DFT results

crystal	system	theory	remark	result
tetragonal P4mm PbTiO3(001) slab between two Rh-terminated RhAl(001) contacts held at the same potential	16 cation planes thick, ending in TiO2 below and PbO above, CsCl-type RhAl strained to fit the film, abrupt single-domain model, polarized toward the top interface	r²SCAN+rVV10	not checked against measurements; the electrode is strained by up to 7.8%	out-of-plane polarization in the film's middle as a share of the bulk's 96 %
gas-phase reaction Hf(CH3)2Cp2 + Si(NH2)4 → Hf(NHSi(NH2)3)(CH3)Cp2 + CH4	second reactant: a molecular model of an amino group; surface modeled: silicon nitride	transition-state theory with Eckart tunneling on r²SCAN-D4//ωB97X-D3(BJ)	not checked against measurements	log10 of the rate constant in cm³ molecule⁻¹ s⁻¹ (100 °C, high-pressure limit) -23.9; log10 of the rate constant in cm³ molecule⁻¹ s⁻¹ (200 °C, high-pressure limit) -22.5; log10 of the rate constant in cm³ molecule⁻¹ s⁻¹ (300 °C, high-pressure limit) -21.6; log10 of the rate constant in cm³ molecule⁻¹ s⁻¹ (400 °C, high-pressure limit) -20.8
baddeleyite (ZrO2)	zirconium-site palladium	r²SCAN with HSE06 band edges	a charge may not be stable; such peaks were too low in GaN	emission peak if radiative (electron capture at charge -1) 0.85 eV
polar orthorhombic (Pca21) Hf0.5Zr0.5O2 with Sc on 6.25% of the cation sites and compensating vacancies on 1.56% of the O sites	(111) film at +1% biaxial strain, one quasi-random Hf15Zr15Sc2O63 cell, single domain, axis 1 the long one and 3 along the polarization as counted from fluorite	r²SCAN+rVV10	-	clamped-ion piezoelectric constant e33 0.60 C/m²; internal-strain part of the piezoelectric constant e33 -1.76 C/m²; clamped-ion elastic constant C33 425 GPa